compound & system & functional & remark & result \\
\hline
Sc-site Mn at the commensurate Al$_{3}$Sc(111)/TaN(0001) heterointerface, with TaN in the WC structure type and Ta-terminated & one solute per 0.87 nm² of interface, lattice-matched at 1:4 surface cells with a 0° twist, mismatch strain of -1.6% and -1.6% taken up by TaN & DFT (r2SCAN) & this method missed its lab check; an idealized interface, with no sites tried inside the TaN; the host has moments that may be an artifact; the conductor would break within itself first & Rice-Wang change in the work of separation per solute atom (negative if embrittling) (solute on the Al3Sc fracture surface) 0.09 eV; change in the work of separation per area (solute on the Al3Sc fracture surface) 0.02 J/m² \\
Mo at the Σ9 (114)[1-10] symmetric tilt grain boundary in fcc Rh & one solute atom per 1.23 nm² & DFT (r2SCAN) & only its sign was checked against measurements; the host has moments that may be an artifact; the fracture surfaces are metastable & Rice-Wang change in the work of separation per solute atom (negative if embrittling) (solute at its most stable site on either fracture surface) -0.25 eV; change in the work of separation per area (solute at its most stable site on either fracture surface) -0.03 J/m² \\
Zn impurity in the Σ7 (0001) twist GB of hcp Ru & one segregated atom for every 1.33 nm² of boundary & DFT-PBEsol & only its sign in r2SCAN was checked against measurements & Rice-Wang change in the work of separation per solute atom (negative if embrittling) (solute at its most stable site on either fracture surface) -0.73 eV \\
Σ3 (112)[1$\bar{1}$0] symmetric tilt CSL boundary in CsCl-type RhAl with Al substituted by Ta & one segregated atom for every 0.87 nm² of boundary & DFT-PBEsol & not checked against measurements & Rice-Wang change in the work of separation per solute atom (negative if embrittling) (solute at its most stable site on either fracture surface) -0.26 eV \\
Au at the Σ3 (110) twist grain boundary in bcc Mo & one solute atom per 0.84 nm² & DFT-PBEsol & only its sign in r2SCAN was checked against measurements & Rice-Wang change in the work of separation per solute atom (negative if embrittling) (solute at its most stable site on either fracture surface) -1.09 eV \\
RhAl(110)/SiO$_{2}$(0001) coincidence interface (α-quartz, O-terminated), Ti on Rh site & one solute per 1.25 nm² of interface, lattice-matched at 10:6 surface cells with a 0° twist, mismatch strain of 0.9% and -1.1% taken up by SiO$_{2}$ & DFT (r2SCAN) & this method missed its lab check; an idealized interface, with no sites tried inside the SiO2; the partner has distorted; the conductor would break within itself first; the fracture surfaces are metastable; the bare oxygen-rich face may have a lower form & Rice-Wang change in the work of separation per solute atom (negative if embrittling) (solute on the RhAl fracture surface) 1.02 eV; change in the work of separation per area (solute on the RhAl fracture surface) 0.13 J/m² \\
Ni at the coincidence-site interface formed by Mo(110) and wurtzite-type AlN(000$\bar{1}$) with N termination & one solute per 0.84 nm² of interface, lattice-matched at 6:5 surface cells with a 19.5° twist, mismatch strain of 1.4% and -0.6% taken up by AlN & RPBE & the same calculation in r2SCAN missed its lab check; an idealized interface, with no sites tried inside the AlN & Rice-Wang change in the work of separation per solute atom (negative if embrittling) (solute on the Mo fracture surface) 0.16 eV \\
Ge at the Ru/TiN coincidence phase boundary, (0001) plane of Ru against the Ti-terminated (111) plane of TiN & one solute per 1.01 nm² of interface, lattice-matched at 16:13 surface cells with a 13.9° twist, mismatch strain of 0.3% and 0.3% taken up by TiN & DFT (r2SCAN) & this method missed its lab check; an idealized interface, with no sites tried inside the TiN; the conductor would break within itself first & Rice-Wang change in the work of separation per solute atom (negative if embrittling) (solute on the TiN fracture surface) -0.36 eV; change in the work of separation per area (solute on the TiN fracture surface) -0.06 J/m² \\
Ni at the Rh(111)/Ti(0001) coincidence interface & A = 1.00 nm² per solute, coincidence lattice of 16:13 surface meshes, azimuthal rotation 13.9°, Ti strained by 1.6% and 1.6% & DFT-PBEsol & the same calculation in r2SCAN missed its lab check; an idealized interface, with no sites tried inside the Ti; a lower structure may exist; the conductor would break within itself first & Rice-Wang change in the work of separation per solute atom (negative if embrittling) (solute on the Ti fracture surface) -0.16 eV \\
Co substituting for Si at the (113) twin boundary in C54 TiSi2 & one solute atom per 0.72 nm², with a the shortest axis and c the longest & DFT (r2SCAN) & not checked against measurements; the fracture surfaces are metastable; a lower, rearranged form isn't counted; may depend strongly on the coverage & Rice-Wang change in the work of separation per solute atom (negative if embrittling) (solute left where the cleavage finds it) 0.86 eV; change in the work of separation per area (solute left where the cleavage finds it) 0.19 J/m²; free-surface segregation energy from a substitutional site in bulk TiSi2 (negative if bound) (solute left where the cleavage finds it) -1.65 eV \\
Sn at the coincidence interface of Mo(110) with two sheets of graphene & one solute atom per 1.12 nm², matched at 16:22 surface cells, rotated by 6.2°, graphene strained by -0.1% and -2.6% & rev-vdW-DF2 & the same calculation in r2SCAN missed its lab check; an idealized interface, with no sites tried inside the graphene & Rice-Wang change in the work of separation per solute atom (negative if embrittling) (solute on the graphene fracture surface) 3.63 eV \\
Ti segregated to the coincidence interface between W(001) and TiN(001) & one solute per 0.80 nm² of interface, lattice-matched at 8:9 surface cells with a 45° twist, mismatch strain of -0.2% and -0.2% taken up by TiN & RPBE & the same calculation in r2SCAN missed its lab check; an idealized interface, with no sites tried inside the TiN & Rice-Wang change in the work of separation per solute atom (negative if embrittling) (solute on the TiN fracture surface) 3.41 eV \\
N at the Σ5 (001) twist grain boundary in fcc Ir & one solute atom per 0.74 nm² & RPBE & only its sign in r2SCAN was checked against measurements & Rice-Wang change in the work of separation per solute atom (negative if embrittling) (solute at its most stable site on either fracture surface) -1.43 eV \\
Cu substituting for Al at the Σ5 (210)[001] symmetric tilt grain boundary in CsCl-type RuAl & one solute atom per 1.19 nm² & DFT-PBEsol & not checked against measurements & Rice-Wang change in the work of separation per solute atom (negative if embrittling) (solute at its most stable site on either fracture surface) -0.06 eV \\
Σ3 (111)[1$\bar{1}$0] symmetric tilt CSL boundary in CsCl-type IrAl with Al substituted by Mg & one segregated atom for every 0.62 nm² of boundary & DFT (r2SCAN) & not checked against measurements; the fracture surfaces are metastable & Rice-Wang change in the work of separation per solute atom (negative if embrittling) (solute at its most stable site on either fracture surface) 0.22 eV; change in the work of separation per area (solute at its most stable site on either fracture surface) 0.06 J/m²; free-surface segregation energy from a substitutional site in bulk IrAl (negative if bound) (solute at its most stable site on either fracture surface) 0.13 eV \\
substitutional Zn on the Ni sublattice at the Σ9 (221)/[1$\bar{1}$0] STGB in CsCl-type NiAl & one segregated atom for every 0.74 nm² of boundary & DFT-PBEsol & not checked against measurements; the cut leaves faces that lie above the crystal's plain ones & Rice-Wang change in the work of separation per solute atom (negative if embrittling) (solute left where the cleavage finds it) -0.88 eV \\